Calculated properties

Nb₄VSi₃ (I4/mcm) / DFT (r2SCAN) / volumetric mass density 6.87 g/cm^3 / energy above the lowest-energy combination of other phases 4 meV per atom / cohesive energy per atom 6.26 eV/atom / N(E_F) 0.44 per eV per atom
V₂SiO₄ (Pnma) / r²SCAN+U / volume per atom 11.1 A^3/atom
ZnNi₂TeO₆ (R3) / hybrid DFT (HSE06) / calculated minimum direct band gap 3.16 eV
CsLa₂CuSe₆ (C2/m) / r²SCAN+rVV10 / volume per atom 29.4 A^3/atom